Computed values

Task: estimate the HSE06 result for YLaAl<sub>2</sub>Si<sub>2</sub> (P-3m1) (at the lattice parameters of CaLaAl<sub>2</sub>Si<sub>2</sub>).
Answer: density of states N(E) averaged over approximately E<sub>F</sub> ± 0.2 eV 0.214 states/eV per atom

Task: estimate the PBEsol result for WRu4Al3 (I4/mmm) (-0.75% uniaxial strain along [100]).
Answer: density of states N(E) averaged over approximately E<sub>F</sub> ± 0.2 eV 0.337 states/eV per atom and uniaxial stress (tension positive) -2.554 GPa

Task: estimate the vdW-DF2 result for PdSe (P42/mmc) (at 3 GPa).
Answer: density of states N(E) averaged over approximately E<sub>F</sub> ± 0.2 eV 0.533 states/eV per atom and Fermi-surface average of v<sub>F</sub> 2.303 10⁵ m/s

Task: estimate the optB88-vdW result for TiTa<sub>2</sub>Ru (Immm).
Answer: density of states N(E) averaged over approximately E<sub>F</sub> ± 0.2 eV 0.607 states/eV per atom and Fermi-surface average of v<sub>F</sub> 5.008 10⁵ m/s

Q: What does OFR2 give for L12 TiPd3 (Pm-3m) (+1.5% uniaxial strain along [111]) (remark: doubtful: the average over energy may be far from the value at the Fermi level itself, and can even change the other way)?
A: The density of states N(E) averaged over approximately E<sub>F</sub> ± 0.2 eV is 0.502 states/eV per atom and the Fermi-surface average of v<sub>F</sub> is 2.209 10⁵ m/s.

Q: What does r2SCAN give for W<sub>3</sub>B<sub>2</sub> (P4/mbm)?
A: The density of states N(E) averaged over approximately E<sub>F</sub> ± 0.2 eV is 0.382 states/eV per atom.

Q: What does HSE06 give for Ti<sub>2</sub>Rh (I4/mmm) (remark: doubtful: the average over energy may be far from the value at the Fermi level itself, and can even change the other way)?
A: The density of states N(E) averaged over approximately E<sub>F</sub> ± 0.2 eV is 0.327 states/eV per atom.

Q: What does OFR2 give for WNb<sub>4</sub> (C2/m)?
A: The density of states N(E) averaged over approximately E<sub>F</sub> ± 0.2 eV is 1.207 states/eV per atom.

Task: estimate the r2SCAN+rVV10 result for TiZrNi (I4mm).
Answer: density of states N(E) averaged over approximately E<sub>F</sub> ± 0.2 eV 1.104 states/eV per atom, Fermi-surface average of v<sub>F</sub> 2.426 10⁵ m/s, polarization-averaged intraband plasma energy 3.928 eV, basal-plane Drude plasma energy ħω_p 4.095 eV, free-carrier plasma energy in the c direction 3.569 eV and orientation-averaged ρλ product 10.80 10⁻¹⁶ Ω m²

Q: What does r2SCAN give for Mo<sub>2</sub>Cr<sub>3</sub>Fe (R-3m) (pressure: 8 GPa)?
A: The density of states N(E) averaged over approximately E<sub>F</sub> ± 0.2 eV is 1.310 states/eV per atom.

Q: What does HSE12s+SOC give for Hf2CSe (P63/mmc)?
A: The density of states N(E) averaged over approximately E<sub>F</sub> ± 0.2 eV is 0.158 states/eV per atom.

Q: What does BEEF-vdW give for Ta2ZrMoC4 (Pmmm)?
A: The density of states N(E) averaged over approximately E<sub>F</sub> ± 0.2 eV is 0.368 states/eV per atom.